With HSE06 (partly with r2SCAN force constants) + T-matrix and Boltzmann transport, we obtain for As incorporated on the Ga sublattice (As_{Ga}) in cubic GaP (neutral charge state, defect density 1×10²⁰ cm⁻³) (remark: the same calculation in r2SCAN missed its lab check; from a small supercell, whose images affect the defect strongly; the force constants are rough) a phonon thermal conductivity at 300 K with the defect's mass mismatch but unchanged force constants of 113 W/(m·K) and a κ_lat at 300 K with the defect modeled as a pure force-constant perturbation of 28.0 W/(m·K). Calculations on Pt incorporated on the Ga sublattice (Pt_{Ga}) in β-Ga2O3 (Wyckoff position 4i, 6-fold coordinated by O, average bond length 2.00 Å) with HSE06 yield a d_min(Pt–O), q = -1 of 2.01 Å and an off-center distance of the Pt dopant, charge state -1 of 0.07 Å. Calculations on a shorted thin-film capacitor of wurtzite-structured AlN(0001) with O-terminated IrO2(100) as top and bottom electrodes (monodomain film of 8 cation layers, rutile IrO2 electrodes strained to the film lattice) with PBEsol on r2SCAN+rVV10 geometries (remark: the same calculation in r2SCAN+rVV10 missed its lab check; an electrode reconstructed; an interface reacted; includes any change in the interface's bonding) yield an electron barrier change ΔΦn upon polarization switching (away from the electrode minus toward it) of 0.23 eV. With CCSD(T)//ωB97X-D3(BJ), we obtain for the production of NH2⁻ plus ZrCl(NH2) by dissociative attachment of a free electron to vapor-phase ZrCl(NH2)2 (remark: not checked against measurements; a ground state's spin is unsure) a 0 K thermochemical limit for the reaction of 3.91 eV. With r2SCAN+rVV10, we obtain for a full inhibitor layer of pyrrole (bound by pyrrole + OH* → C4H4N* + H2O) on amorphous HfO2 with 6.7 OH per nm² (1.19 nm² cell, 3.3 molecules per nm²) (remark: this method missed its lab check on layers' densities and losses; one patch of a glass that a learned potential made; the full layer is unfavourable at 200 °C and 100 Pa) a total reaction energy of the layer divided by its number of molecules of 0.45 eV and a reaction energy for returning the most weakly bound molecule to the layer of 0.48 eV. Calculations on Ru incorporated on the Al sublattice (Ru_{Al}) in corundum (Al2O3) (spin magnetic moments of 2 and 1 μB in charge states -3 and -4, respectively, metastable in charge state -3) with DD-r2SCAN (remark: one charge is never the lowest (negative U); an unsure charge correction; from an extrapolated curve; such values missed their lab check) yield an E(q = -4, Req of q = -3) − E(q = -4, Req of q = -4) of 2.47 eV. Calculations on an O atom (bonded to 2 Ga and 1 Zn; 3.31 Å from the defect) at interstitial H (charge -1; as a hydroxyl; nearest metals In at 2.5 Å, Zn at 2.5 Å, In at 2.9 Å, Zn at 3.0 Å and In at 3.2 Å) in amorphous In-Ga-Zn oxide (In:Ga:Zn = 2:2:1) with LAK on r2SCAN geometries (remark: such values missed their lab check; a learned potential made the glass; metals trap two of the electrons, and in HSE06 such forms are almost never as stable as charge +1; includes a lasting rearrangement of the glass) yield an oxygen-17 quadrupolar coupling C_Q of 4.99 MHz. Calculations on an adlayer of CuCp on Al-terminated θ-CuAl2(001) (1.46 nm² surface supercell) with rev-vdW-DF2 (remark: not checked against measurements) yield an average formation energy per adsorbate at a coverage of 0.7 nm⁻², relative to bulk Cu and gas-phase CH4 and H2 of 5.38 eV, an average formation energy per adsorbate at a coverage of 1.4 nm⁻², relative to bulk Cu and gas-phase CH4 and H2 of 5.37 eV, an average formation energy per adsorbate at a coverage of 2.1 nm⁻², relative to bulk Cu and gas-phase CH4 and H2 of 5.34 eV, an average formation energy per adsorbate at a coverage of 2.7 nm⁻², relative to bulk Cu and gas-phase CH4 and H2 of 5.33 eV, an average formation energy per adsorbate at a coverage of 3.4 nm⁻², relative to bulk Cu and gas-phase CH4 and H2 of 5.46 eV and an average formation energy per adsorbate at a coverage of 4.1 nm⁻², relative to bulk Cu and gas-phase CH4 and H2 of 5.58 eV.